Computed values

Task: estimate the HSE06 on r2SCAN geometries result for the recoil ejection of H from the surface of reconstructed OH-terminated amorphous Al2O3 (T = 0 K, cell area A = 1.11 nm², outward recoil ⊥ surface, outermost H bound to 1 surface O) (remark: not checked against measurements; a learned potential made the glass).
Answer: energy to remove a neutral H atom to infinity without relaxation 5.53 eV

Task: estimate the r2SCAN with HSE06 band edges result for vanadium incorporated on the boron sublattice in zinc-blende boron monophosphide (under the most favourable growth conditions for the dopant, Δμ_V = -1.72 eV and Δμ_B = -0.84 eV relative to the elemental phases) (remark: not checked against measurements).
Answer: formation energy in the +1 charge state with the Fermi level at the valence band maximum 4.15 eV, formation energy in the 0 charge state with the Fermi level at the valence band maximum 4.23 eV, formation energy in the -1 charge state with the Fermi level at the valence band maximum 6.73 eV, formation energy in the -2 charge state with the Fermi level at the valence band maximum 9.09 eV and energy of defect formation with the Fermi level at the gap centre 4.23 eV

Q: What does ωB97X-D3(BJ) give for the gas-phase proton-transfer reaction SiCl(CH3)3 + CH3CH2OH → Si(CH3)3(OCH2CH3) + HCl?
A: The distance between the newly bonded Si and O atoms in the first product is 1.66 Å, the Mayer's bond order for the new silicon-oxygen bond in the first-listed product is 1.13, the Hirshfeld atomic charge of silicon in product 1 is 0.43 e, the length of the new hydrogen–chlorine bond in the second reaction product is 1.28 Å and the Mayer bond order (MBO) of the newly formed H–Cl bond in the second product is 0.99.

Q: What does r2SCAN + T-matrix and Boltzmann transport give for the Li(Ga) defect in wurtzite gallium mononitride in P63mc, no. 186 (1×10^20 uncharged defects per cm³, each with 2 unpaired electrons) (remark: this method missed its lab check; leaves out scattering by the defect's spin or reorientation; the change in the bonds probably reaches beyond the atoms calculated; sensitive to a small gap between the defect's levels)?
A: The average mass-only phonon-defect scattering rate at 1 THz is 0.035 ns⁻¹, the average mass-only phonon-defect scattering rate at 1.5 THz is 0.17 ns⁻¹, the average mass-only phonon-defect scattering rate at 2 THz is 0.51 ns⁻¹, the average mass-only phonon-defect scattering rate at 3 THz is 2.3 ns⁻¹, the average mass-only phonon-defect scattering rate at 4 THz is 7.1 ns⁻¹ and the average mass-only phonon-defect scattering rate at 6 THz is 45 ns⁻¹.

Q: What does r2SCAN meta-GGA give for an O atom (bonded to 3 In and 1 Zn; 3.16 Å from the defect) at an O vacancy holding two H (charge 0; as two H on metals; the missing O was bonded to 1 In and 2 Zn; nearest metals Zn at 2.0 Å, In at 2.1 Å, Zn at 2.3 Å, In at 3.4 Å and In at 3.4 Å) in a-InZnO (In:Zn = 2:1) (remark: such values missed their lab check; a learned potential made the glass)?
A: The ¹⁷O C_Q is 3.01 MHz and the EFG tensor asymmetry is 0.66.

Q: What does r2SCAN+rVV10 on rescaled r2SCAN geometries give for interstitial C in TaB2 in P6/mmm (under 1 bar each of CH4 and H2, if no compound forms) (remark: not checked against measurements; the real crystal is probably full of vacancies, unlike this ideal one)?
A: The log₁₀ solubility of C (C/host atomic ratio) at 100 °C is -83.1, the log₁₀ solubility of C (C/host atomic ratio) at 400 °C is -43.7 and the log₁₀ solubility of C (C/host atomic ratio) at 800 °C is -25.2.

Task: estimate the HISS result for an N vacancy with added H near the interface of SiO2 on the polar faces of GaN (5.9 Å into the GaN from interface 2, the N face, (000-1), of GaN against SiO2) (remark: one site in one model; the passivant doesn't stay bonded at the defect; not checked against measurements).
Answer: binding energy Eb referenced to an isolated H atom, positive for a bound state, with the defect charge unchanged at +2 3.45 eV and H binding energy Eb (free-atom reference, positive if bound, EF at GaN midgap) 2.19 eV

Task: estimate the r2SCAN meta-GGA result for a nearest-neighbor Nb(Hf)–C(O) pair in monoclinic hafnium(IV) oxide (minimum-energy configuration at every charge state) (remark: the supercell may bias an open shell's anisotropy; not checked against measurements).
Answer: ∂E^f/∂ε_biax, (001) plane, tensile ε > 0, q = +2, EF = VBM 9 meV/% and linear coefficient of E_f(ε) for uniaxial stress in the [100] direction, ε > 0 in tension, charge state +2, εF at the VBM 41 meV/%

Task: estimate the LAK with a full core hole on r2SCAN geometries result for an O atom (neighbours Zn at 1.97 Å (which has 4 O), Zn at 1.98 Å (5 O), In at 2.10 Å (6 O), In at 2.27 Å (5 O)) in amorphous In-Ga-Zn-O (In:Ga:Zn = 1:1:4) (pristine, quenched model 6, 1 eV broadening, energies calibrated against the measured ZnO peak) (remark: not checked against measurements; a learned potential made the glass).
Answer: O K-edge absorption cross section at the 1st of 2 peaks 0.66 Mb and O K-edge absorption cross section at the 2nd of 2 peaks 1.08 Mb

Q: What does r2SCAN meta-GGA give for a free-standing 0.8 nm diameter [110] nanowire of OsAl in Pm-3m, no. 221 (wire stoichiometry Al8Os8, 16 atoms in the 1D unit cell) (remark: partly reconstructed from the ideal cut; magnetic here, unlike the bulk, perhaps spuriously)?
A: The average relaxation-induced bond strain with respect to the ideal as-cut geometry is 0.2 % and the greatest width of the nanowire between atomic centres is 7.9 Å.

Task: estimate the DD-PBE0 on HSE06 geometries result for the Nb(Si) defect in zinc-blende Si0.5Ge0.5 (an ordered alloy, charge 0, spin 1/2, about D2d symmetry, nucleus: Si with 4 Ge at 2.40 Å, 3.95 Å from the atom with the most spin, mean of 4 alike).
Answer: net spin within the atom's Voronoi cell -0.002 electrons

Task: estimate the DD-PBE0 on HSE06 geometries result for a nearest-neighbor Ge(Al)–Ca(Al) pair in 2H-aluminium nitride (charge -1, spin 1/2, about C1 symmetry, nucleus: Al with 4 N at 1.83 to 1.90 Å, 3.27 Å from the atom with the most spin) (remark: this charge is never the stable one; the isotropic part lacks core polarization).
Answer: ²⁷Al isotropic hyperfine coupling constant 26.6 MHz and axial part b of the aluminum-27 hyperfine interaction (A∥ = A_iso + 2b) 2.36 MHz

Q: What does HSE06 hybrid DFT give for H-decorated O vacancy near the interface of amorphous SiO2 on amorphous InGaZnO4 (distance from interface 2 into the amorphous SiO2: 5.6 Å) (remark: one site in one model; the passivant doesn't stay bonded at the defect; this method missed its lab check)?
A: The (+3/+1) charge transition level above the VBM of amorphous InGaZnO4 is 1.90 eV.

Task: estimate the r2SCAN ΔSCF result for a Zn atom (with a share of the trapped electrons; neighbours O at 2.07, 2.12 and 2.15 Å; nearest metal Ga at 2.34 Å; 3.4 Å from the defect) at interstitial H (charge -1; as a hydroxyl; nearest metals Ga at 2.3 Å, Zn at 2.5 Å, Ga at 2.5 Å, Ga at 2.8 Å and Zn at 3.0 Å) in amorphous In-Ga-Zn-O (In:Ga:Zn = 1:1:2) (remark: not checked against measurements; a learned potential made the glass; metals trap two of the electrons, and in HSE06 such forms are almost never as stable as charge +1; includes a lasting rearrangement of the glass; without the cell's charged background, about 0.2 eV higher per unit of positive charge).
Answer: XPS chemical shift ΔEb of the Zn 2p level relative to its mean in the defect-free film 0.40 eV

Q: What does ωB97M-V/SMD//B3LYP-D4 give for the wet-etch step in which H3PO4 in water breaks the Hf-O bond of the HfO2 cluster model Hf(OH)3-OHf(OH)3 (alternative path (not the lowest found) with the incoming ligand adding to the metal first, 2 extra explicit waters, 1 M etchant) (remark: this method missed its lab check; the metal has fewer neighbors than in many solids, so may react far more easily than its film; the metal may hold too few waters; ωB97M-V's barriers on metals are below measured ones; forms with a further bridge, which can be much lower, were left out)?
A: The largest free energy barrier at 25 °C measured from the reactants or any preceding minimum is 52.0 kJ mol⁻¹.

Q: What does RPBE ΔSCF on r2SCAN+rVV10 geometries give for a C atom (in C3H9Si; bonded to 3 H and Si) of reacted SiMe3Cl (split into C3H9Si (on Ta) and Cl (on Ta)) on clean Ta(110) (θ = 0.81 nm⁻²) (remark: not checked against measurements; other products may be lower)?
A: The C 1s core-level shift relative to C bonded to 3 H and Si in gas-phase SiMe3Cl (adsorbate-free surface's work function added) is -1.57 eV.

Q: What does HSE06 hybrid DFT give for N on O's site near the interface of Al2O3 on GaN(0001) (4.7 Å into the amorphous Al2O3 from interface 1, the Ga face, (0001), of GaN against Al2O3, at a site bonded to 3 Al) (remark: one site in one model; this method missed its lab check)?
A: The effective correlation energy U_eff at charge state 0 is 0.86 eV.

Q: What does r2SCAN+rVV10 give for FE Hf0.5Zr0.5O2(111) (Pca2_1) between (111)-oriented iridium plates with no voltage across them (6 cation planes thick, ordered alloy, fcc Ir strained to fit the film, abrupt single-domain model, polarization counted from cubic fluorite, with 1/2 O added and 1/2 H added for each outermost cation at its top interface, polarized toward the top interface, at the interface that the polarization points away from) (remark: not checked against measurements)?
A: The areal density of O(film)–Ir(electrode) contacts is 8.8 per nm², the closest O(film)···Ir(electrode) contact is 1.98 Å, the ⟨d⟩ of O(film)–Ir(electrode) contacts is 2.14 Å, the areal density of Hf(film)–Ir(electrode) contacts is 15.5 per nm², the closest Hf(film)···Ir(electrode) contact is 3.02 Å and the ⟨d⟩ of Hf(film)–Ir(electrode) contacts is 3.46 Å.

Q: What does rev-vdW-DF2 give for an ordered monolayer of the amine C6H7N (R-NH2 → RNH2*, R = phenyl) on bare m-ZrO2(-111) surface (coverage 2.25 molecules nm⁻², 1 per surface cell) (remark: this kind of calculation missed its lab check; such changes were mostly too negative)?
A: The work function shift relative to the uncoated surface, from the vacuum potential step in the absence of band bending is -1.13 eV.

Q: What does r2SCAN meta-GGA give for an In atom (bonded to 5 O and 1 H; to 6 O without the defect; 2.04 Å from the defect) at an O vacancy holding two H (charge 0; as two H on metals; the missing O was bonded to 2 In and 1 Zn; nearest metals Zn at 2.0 Å, In at 2.2 Å, In at 2.5 Å, Zn at 2.7 Å and In at 3.5 Å) in a-InZnO (In:Zn = 5:1) (remark: such values missed their lab check, which had only other elements; a learned potential made the glass; includes a lasting rearrangement of the glass)?
A: The ¹¹⁵In NMR quadrupolar coupling parameter C_Q is -120 MHz and the EFG tensor asymmetry is 0.69.

Task: estimate the r2SCAN+rVV10 on r2SCAN geometries result for an interstitial Ag atom in sp²-bonded a-BN (q = -1, midgap Fermi level, mean over the most stable site in each supercell) (remark: not checked against measurements; the glass is a bond-switching model; the guest binds to a flaw of the glass in some cells; the glass settled further in some cells; charge or spin leaves the guest in some cells).
Answer: solution energy referenced to bulk Ag 2.07 eV and solution energy referenced to the isolated Ag atom -1.10 eV

Q: What does rev-vdW-DF2 give for the reaction CH3CH2OH* → CH3CH2O* + H* on Mo(110) precovered with 1.7 C6H6 per nm² (1.75 nm² cell)?
A: The transition-state O–H bond length for the bond being broken is 1.18 Å, the abs(ν_imag) at the TS, rigid slab is 1036 1/cm, the net atomic Bader charges summed over the adsorbate in the transition state is -0.38 e and the ZPE correction to the forward barrier is -0.17 eV.

Q: What does one-shot HSE06 on r2SCAN+rVV10 orbitals and geometries give for a free-standing (100)-cut slab of CaF₂-type CeO2 (Fm-3m) containing 6 cation planes (clean film held at -2% biaxial lattice strain) (remark: not checked against measurements; the k-mesh can miss a band edge)?
A: The mean IE of the two faces is 7.93 eV.

Q: What does r2SCAN + one-dimensional multiphonon theory with HSE06 coupling give for the N(i) defect in β-carborundum (net spin moment: 0 μB for charge +1, 1 μB for charge 0) (remark: the spin is unsure; a lower electronic state was found; such values missed their lab check badly, and real capture can be far faster)?
A: The direct multiphonon hole capture cross-section at 300 K, charge state 0 is 7e-16 cm².